Simulation summary

Within RPBE//rev-vdW-DF2, the reaction MoH2Cp2* → MoH2(cyclo[CCHCHCHCH])(Cp)* + H* on Mo(110) precovered with 4.6 NH per nm² (1.75 nm² cell) (remark: an adsorbate's ring lies on the surface, and has nearly left its metal; the barrier may be too high, as the path starts above the reactants' lowest state) is found to have an activation energy from the adsorbed reactant of 1.34 eV. Within rev-vdW-DF2, the reaction TiCpCl3* → TiCpCl2* + Cl* on Al-terminated Al3Ti(110) precovered with 5.0 C2H5 per nm² (supercell area of 1.4 nm²) (remark: this method missed its lab check on clean surfaces' barriers; the program warned about an electronic state; the layer rearranges into a higher form than its reference, and a lower one may exist; it binds differently on the clean surface) is found to have a TS energy shift, covered minus clean surface, gas-referenced of 0.86 eV. The N_O-Al_Ge associate in hexagonal germanium dioxide (charge 0, spin 1, about C1 symmetry, nucleus: O with 2 Ge at 1.74 Å, 3.05 Å from the atom with the most spin) was studied in DD-PBE0 on HSE06 geometries, where its isotropic hyperfine interaction with the oxygen-17 nucleus equals -3.45 MHz, its uniaxial hyperfine constant b of the oxygen-17 nucleus (A∥ = a + 2b) equals -1.04 MHz, its oxygen-17 quadrupole coupling constant (QCC) equals -7.60 MHz and its net spin within the atom's Voronoi cell equals 0.011 electrons. cleavage of Si₂H₆* to 2 SiH₃* on Ni/Si-terminated NiSi(111) at 8.6 CO nm⁻² precoverage (supercell area of 1.16 nm²) was studied in RPBE//rev-vdW-DF2 (remark: the surface itself rearranges; the layer rearranges into a higher form than its reference, and a lower one may exist; the saddle has no imaginary mode on a rigid slab; DFT didn't follow the whole path), where its reverse reaction barrier with respect to separately adsorbed products equals 3.01 eV. Cr on Ni's site in Ni2Si (Pnma) (the lowest of the inequivalent sites) was studied in RPBE on r2SCAN geometries, where its magnetic moment on the Cr atom equals 2.32 μ_B. Within r2SCAN, a Co_Y center in C-type yttrium oxide (at the Y site with 6 O neighbors (average distance 2.28 Å), spin moment 3 μB in the -1 charge state and 2 μB in the -2 charge state, with the -1 charge state in a metastable structure) (remark: such values missed their lab check) is found to have a reorganization energy in charge state -1, from the optimized geometry of charge state -2 of 1.35 eV. The etch step (*O)3SiCl + HCl(g) + H2O(g) → (*O)2SiCl2 + *OH + H2O(g) (HCl breaking the Si-O back bond, with H2O as the proton's relay) on hydroxylated α-cristobalite SiO₂(101) (4.9 OH/nm², single silanols) (cell area 1.63 nm²) was studied in HSE06-D3(BJ)//r2SCAN+rVV10, where its computed E_gap (thin slab, incl. surface states, before reaction) equals 7.70 eV, its vacuum-referenced highest occupied eigenvalue of the slab prior to the step equals -9.13 eV, its pre-reaction lowest unoccupied energy level of the slab with respect to vacuum equals -1.43 eV, its computed Eg of the thin slab at the TS, surface states included equals 6.04 eV, its computed gap between the highest occupied and lowest unoccupied levels of the thin slab, surface states included, after the step and loss of any gaseous product equals 7.22 eV and its highest occupied energy level of the slab relative to vacuum after the reaction step and removal of any gaseous product equals -8.74 eV. The reaction Mg* + 2 Cl* + 2 Hacnac(g) → Mg vacancy + Mg(acnac)2(g) + 2 HCl(g) (acnac = 4-iminopent-2-en-2-olate) at a top Mg atom (originally bonded to 5 Cl) on MgCl₂ surface with (101̄4) orientation (1.56 nm² supercell) was studied in r2SCAN+rVV10 (remark: this method missed its lab check on which materials etch), where its overall reaction energy per removed atom equals 2.84 eV. A Nb_Ti center in titanium monosilicide (Pnma) (chemical potentials bounded by the elemental phases or spontaneous vacancy formation, competing compounds not considered) was studied in optB86b-vdW on r2SCAN geometries (remark: not checked against measurements), where its defect formation energy of dissolved Nb, Ti-rich chemical potentials, bulk Nb reference equals 0.32 eV and its defect formation energy of dissolved Nb, Si-rich chemical potentials, bulk Nb reference equals -1.22 eV. Within RPBE//r2SCAN+rVV10, the ligand transfer F* + SiH2Cl2 → Cl* + SiH2FCl, which hands Cl to a top Al atom (originally bonded to 3 O and 3 F) on F-terminated α-Al₂O₃(0001) (15.3 F/nm²) (1.37 nm² supercell) (remark: not checked against measurements; a surface atom is also pulled from its site; the product has a lower form) is found to have a reaction energy ΔE = E(separated products) − E(separated reactants) of 1.59 eV and a desorption energy of the product molecule of -0.09 eV. Within RPBE//r2SCAN+rVV10, the ligand transfer F* + BCl3 → Cl* + BFCl2, which hands Cl to a top Al atom (originally bonded to 6 F) on α-AlF3(01-12) at its sixfold site (1.92 nm² cell) (remark: r2SCAN+rVV10 missed its lab check on barriers; a lower path may exist) is found to have an intrinsic activation energy (relative to the adsorbed reactant) of 0.78 eV, an ETS − E_separated reactants of 0.95 eV and a reverse barrier from the adsorbed products of 0.72 eV. Within optB88-vdW//rev-vdW-DF2, the reaction HCOOH* → COOH* + H* on Ru(0001) precovered with 2.9 CH2CHCH2 per nm² (1.02 nm² cell) (remark: not checked against measurements) is found to have a reaction energy for separately adsorbed reactants and products of -0.51 eV. Within binary-encounter-Bethe (BEB) theory on G0W0 levels//ωB97X-D3(BJ), gaseous Al(OMe)3 (name: trimethoxoaluminium) (remark: not checked against measurements) is found to have a total cross section for ionization by electron impact at 100 eV of 16.7 Å², a total cross section for ionization by electron impact at 200 eV of 13.7 Å², a total cross section for ionization by electron impact at 500 eV of 8.21 Å² and a total cross section for ionization by electron impact at 1000 eV of 5.02 Å². Within harmonic free energies on r2SCAN+rVV10//rev-vdW-DF2, NH₃ adlayer on the Rh(100) surface (supercell area of 1.16 nm²) (remark: rough, and ignores reactions) is found to have an equilibrium areal density of the adsorbate at 200 °C and a NH₃ pressure of 10 Pa of 0.9 per nm², an equilibrium areal density of the adsorbate at 300 °C and a NH₃ pressure of 10 Pa of 0.0 per nm² and an equilibrium areal density of the adsorbate at 400 °C and a NH₃ pressure of 10 Pa of 0.0 per nm². Within DD-PBE0 on r2SCAN geometries, an additional nickel atom in the amorphous SrTiO₃ matrix (average of the lowest-energy sites of the cells) (remark: not checked against measurements; a learned potential made the glass) is found to have a (3+/2+) triple donor level above the valence band of 1.24 eV, a (2+/+) double donor level above the valence band of 3.56 eV and a (+/0) donor level above the valence band of 4.55 eV. Within ωB97M-V//ωB97X-D3(BJ), the gas-phase ion-pair formation e⁻ + Nb(O)Et3 → Nb(O)Et2⁺ + C2H5⁻ + e⁻ (remark: not checked against measurements) is found to have a thermochemical reaction threshold ΔE(0 K) of 9.30 eV. A Zn atom (neighbours O at 1.94, 2.03 and 2.03 Å; H at 1.68 Å; nearest metal In at 2.94 Å; 1.68 Å from the defect) at an O vacancy holding one H (charge 0; as H on metal; the missing O was bonded to 2 In and 1 Zn; nearest metals Zn at 1.9 Å, In at 2.1 Å, In at 2.9 Å, In at 3.2 Å and In at 3.4 Å) in amorphous indium zinc oxide with an atomic In:Zn ratio of 1:1 was studied in LAK on r2SCAN geometries (remark: a learned potential made the glass; it may ionize in a larger cell; this form is never the stable one in HSE06), where its site-projected s spin magnetisation (PAW sphere) equals 0.005 electrons, its l = 1 projected spin population in the atom's PAW augmentation sphere equals 0.006 electrons and its net spin of d character in the atom's projector augmented-wave sphere equals 0.003 electrons. Within PBEsol, the band of the rock of NH2 bonded to Si (4 modes per cell) at the reacting site before the step Ru(chd)(CO)3 → Ru(chd)(CO)2* + CO (chd = 1,3-cyclohexadiene) on β-Si₃N₄(0001) with 6.0 NH₂/nm² and 6.0 NH/nm² (1.5 nm² surface cell) (remark: such values missed their lab check in r2SCAN+rVV10; less sure, as it couples to atoms that were held) is found to have a harmonic band position averaged over modes with intensities as weights of 879 cm-1. Within HSE06, the F_O-F_O associate in hafnium silicate (I4₁/amd) (charge +1, spin 1/2, about C2 symmetry, nucleus: F with 1 Si at 1.79 Å and 2 Hf at 2.22 to 2.35 Å, part of the defect, 1.79 Å from the atom with the most spin, mean of 2 alike) (remark: this charge is never the stable one; in a test radical the isotropic part was over 25% off the all-electron value) is found to have a principal value of A(¹⁹F) with the smallest magnitude of 774 MHz, an intermediate-magnitude principal value of the ¹⁹F hyperfine tensor of 783 MHz, a principal fluorine-19 hyperfine coupling of greatest magnitude of 1227 MHz and a core-electron contribution A1c to the ¹⁹F Fermi contact term of -88.0 MHz. BP (F-43m) with Si on 6.25% of the B sites (2.7×10²¹ cm⁻³) (periodic array of neutral dopants, at the undoped r2SCAN lattice, no spin-orbit coupling) was studied in r2SCAN (remark: not checked against measurements; the Fermi level is uncertain), where its Fermi energy measured from the bottom of the conduction band equals 0.472 eV. A C atom (bonded to 3 H and Si; one of 3 alike) of intact adsorbed SiMe3Cl on fluorinated monoclinic HfO₂(001) with 7.6 × 10¹⁴ bridging F atoms/cm² (adsorbed at a surface density of 0.95 × 10¹⁴ per cm²) was studied in r2SCAN ΔSCF on r2SCAN+rVV10 geometries (remark: its lab check passed, but had no case like this; one of several forms of this termination; the surface is metastable, as it has a lower form; at best metastable, as a reacted form is lower), where its C 1s core ionization energy (relative to the vacuum level of the surface with no adsorbate, calibrated using one experimental peak) equals 289.96 eV. Within transition-state theory on r2SCAN+rVV10, the reaction Si-O + HCl → Si-Cl + H-O of one molecule with one Si-O bond in non-crystalline Si₄O₅N₂ (local geometry of one site picked for low-energy transition and final states: 1.64 Å bond from the attacked Si (3 O and 1 N ligands) to the leaving O (bound to 2 Si, 94° apart)) (remark: not checked against measurements; a learned potential made the glass; may be several orders of magnitude too high; no tunnelling or back reaction) is found to have a log10 rate coefficient (s⁻¹, molecule already at the bond, 25 °C) of 2.8 and a log₁₀ of the pseudo-first-order rate constant per bond in s⁻¹, in equilibrium with gas at 1 bar and 25 °C of 2.7. Within r2SCAN + transition-state theory with a kT/h prefactor, a Si dangling bond (backed by two Si and one O) near the interface of HfO2 on Si(001) (0.4 Å into the Si from interface 1, the upper (001) face of Si against HfO2, total charge 0, reaction: Si-H + H2O → Si-OH + H2) (remark: one path at one site in one model; more than one step, with one saddle converged; the reactants have a lower arrangement; the start differs between HSE06 and r2SCAN; not checked against measurements) is found to have a log₁₀ of the forward reaction rate (s⁻¹) including zero-point energy at 125 °C of 2.3 and a log₁₀ of the forward reaction rate (s⁻¹) including zero-point energy at 400 °C of 6.9. A Cl atom (in Cl3Ti; bonded to Ti, and to In of the surface) of reacted TiCl4 (split into Cl3Ti (on In and O) and Cl (on In)) on (111)-oriented bixbyite In₂O₃ with a bare surface (adsorbed at a surface density of 0.56 × 10¹⁴ per cm²) was studied in r2SCAN on r2SCAN+rVV10 geometries (remark: other products may be lower), where its Bader atomic charge q(Cl) in the electronic ground state equals -0.64 e, its Q_Bader of Cl (final state, incl. core-hole charge) equals 0.04 e and its adsorbate Bader electron gain in the core-hole state (overstates charge transfer) equals 0.28.